DFT results

Within r2SCAN, Sr2LaCu3O6 (space group Cmcm) is found to have a modulus of elasticity in shear of 39 GPa and a modulus of elasticity of 103 GPa.
A (331)-oriented surface of CoAl2 (space group Fm-3m) (no spin) was studied in PBEsol, where its workfunction equals 4.43 eV.
Within Boltzmann equation in PET-MAD, on a structure that the potential relaxed and DFT didn't, zinc germanium dinitride (space group I-42d) (temperature: 300) is found to have a MLIP-BTE ⟨κ_lat⟩ at room temperature of 64.26 W/(m K), a highest principal lattice thermal conductivity at room temperature from the Peierls–Boltzmann equation with a machine-learned force field of 67.49 W/(m K), a lattice contribution to the thermal conductivity at room temperature, minimized over direction (Boltzmann equation, ML interatomic potential) of 62.64 W/(m K), an anisotropy factor κ_lat(max)/κ_lat(min) at room temperature from the BTE with MLIP force constants of 1.08, an average lattice thermal conductivity without isotope scattering at room temperature from the Boltzmann transport equation with a machine-learned interatomic potential of 70.84 W/(m K) and an average phonon linewidth as a percentage of frequency at room temperature from a BTE calculation with a machine learning potential (MLP) of 0.62 %.
Within r2SCAN+DMFT at 600 K with a fixed double counting, paramagnetic, with an assumed rate for phonons, ZrMnCo2As2 (space group I-42d) (double counting: fixed, bands: r2scan, kelvin: 600) is found to have a DMFT resistivity at 600 K of 480 uOhm cm and a paramagnetic-state thermoelectric power at 600 K from dynamical mean-field theory of -37 uV/K.
BaMg2Si2O7 (space group Pnma) was studied in r2SCAN, where its B0 equals 63 GPa.
Ti2O3F2 (space group I41/amd) was studied in HSE06, where its calculated electronic band gap equals 4.05 eV.
Within r2SCAN, Sc7Zn3B12 (space group Pmmm) is found to have a net spin moment of 0.00 μB/atom.
AgMoOF5 (space group P-1) was studied in rev-vdW-DF2, where its average volume per atom equals 15.5 Å3/atom.